First-principles data

GdW4Si2 (space group Pnnm)
functional: PBE+U
heat of formation: -0.09 eV atom⁻¹

TaRu₂Co (space group P4/mmm)
functional: GGA-PBE
heat of formation: -0.19 eV atom⁻¹

Sr₂HfSnO₆ (space group P4/mmm)
functional: GGA-PBE
remark: doubtful: it includes the strain energy of another functional's geometry
heat of formation: -2.73 eV atom⁻¹

Pt3Pd (space group Cmmm)
functional: revPBE
remark: doubtful: it includes the strain energy of another functional's geometry
heat of formation: 0.01 eV atom⁻¹

Ba₂CuO₃ (space group Immm)
functional: MACE-MPA-0 (machine-learned potential)
heat of formation: -2.07 eV atom⁻¹

ZrNbN₂ (space group Imma)
functional: WC
heat of formation: -1.78 eV atom⁻¹

Li₃SiC₂ (space group Imm2)
functional: PET-MAD-S 1.6 (machine-learned potential)
heat of formation: 0.26 eV atom⁻¹

Mn₃Ni₅ (space group Im3̄m)
functional: GGA-PBE
heat of formation: -0.04 eV atom⁻¹

KNaNb₂O₆ (space group R3)
functional: SevenNet-0 (machine-learned potential)
heat of formation: -2.45 eV atom⁻¹

Nb2CAs MAX phase (space group P63/mmc)
functional: GGA-PBE
remark: doubtful: it includes the strain energy of another functional's geometry
heat of formation: -0.68 eV atom⁻¹

KCu4O3 (space group P4/mmm)
functional: MACE-MPA-0 (machine-learned potential)
heat of formation: -0.50 eV atom⁻¹

MgCdPb₂O₄ (space group I4mm)
functional: r²SCAN
remark: doubtful: it includes the strain energy of another functional's geometry
heat of formation: -1.45 eV atom⁻¹

Li₂CSe₃ (space group C2/m)
functional: GGA-PBE
heat of formation: -0.18 eV atom⁻¹

LuNiSi (space group Pnma)
functional: GGA-PBE
heat of formation: -0.86 eV atom⁻¹

SnReTe₄ (space group P6̄m2)
functional: rSCAN
remark: doubtful: it includes the strain energy of another functional's geometry
heat of formation: 0.16 eV atom⁻¹

Ge5S4Se6 (space group P-3m1)
functional: PET-OMat-S (machine-learned potential)
remark: doubtful: it includes the strain energy of another functional's geometry
heat of formation: -0.13 eV atom⁻¹